Computed values

Within DFT (r2SCAN), orthorhombic AlTaTi (Pnma) is found to have an average imaginary part of the interband relative permittivity (800–2500 nm) of 39.

tetragonal AuCu4Pt3 (I4/mmm) was studied in DFT (r2SCAN), where its average imaginary part of the interband relative permittivity (800–2500 nm) equals 38.

tetragonal MgZn4Zr5 (P4/mmm) was studied in DFT (r2SCAN), where its average imaginary part of the interband relative permittivity (800–2500 nm) equals 32.

tetragonal B2CrRh5Sc2 (P4/mbm) was studied in DFT (r2SCAN), where its average imaginary part of the interband relative permittivity (800–2500 nm) equals 42.

Within DFT (r2SCAN), Pd5Si (Cmcm) is found to have an average imaginary part of the interband relative permittivity (800–2500 nm) of 46.

Within DFT (r2SCAN), orthorhombic La3Pt2Si3 (Cmcm) is found to have an average imaginary part of the interband relative permittivity (800–2500 nm) of 29.

Within DFT (r2SCAN), tetragonal AlHfZn2 (P4/mmm) is found to have an average imaginary part of the interband relative permittivity (800–2500 nm) of 19.

Within DFT (r2SCAN), orthorhombic Ag3Au2Pd3 (Immm) is found to have an average imaginary part of the interband relative permittivity (800–2500 nm) of 29.